Simulation summary

| crystal | space group | functional | formation energy from the elements [eV/atom] |
|---|---|---|---|
| NbSn2 | P6422, #181 | DFT-r2SCAN | -0.08 |